First-principles data

Crystal & Symmetry & Case & Method & Remark & Top optical phonon [cm⁻¹] \\
\hline
GaBN$_2$ & P3m1 & - & PET-MAD-S 1.6 (machine-learned potential) & without LO-TO splitting & 1070 \\
LiSr$_2$AuO$_4$ & P4/mmm & - & SevenNet-l3i5 (machine-learned potential) & without LO-TO splitting & 571 \\
La$_2$Rh$_3$Zn & R$\bar{3}$m & - & DFT (PBEsol) & without LO-TO splitting & 269 \\
delta-TiH$_2$ & - & uniaxial strain ∥ [110]: -1% & DFT (r2SCAN) & doubtful: the cells may differ in a second way, such as a distortion that only some of them made, so their differences needn't come from the stated change; without LO-TO splitting & 1364 \\
NbAlCo & P6$_3$/mmc & - & DFT (PBEsol) & without LO-TO splitting & 431 \\
VPd$_5$ & Cmmm & - & MEAM (force field) & without LO-TO splitting & 249 \\
HfPd$_2$In & P4/mmm & uniaxial strain ∥ [100]: +1.5% & PET-OMat-S (machine-learned potential) & without LO-TO splitting & 150 \\
In$_2$Al$_5$P$_6$As & R3m & - & PET-OMAD-S (machine-learned potential) & without LO-TO splitting & 457 \\
Zn$_2$Hg$_2$SeTe$_3$ & Cm & - & MACE-MPA-0 (machine-learned potential) & without LO-TO splitting & 191 \\
KZnCoH6 & P312 & - & DFT (PBEsol) & without LO-TO splitting & 1907 \\
Ti$_2$VW$_3$ & P4/mmm & - & DFT (PBEsol) & without LO-TO splitting & 274 \\
TaNbC2 & P-3m1 & - & PET-MAD-S 1.6 (machine-learned potential) & without LO-TO splitting & 708 \\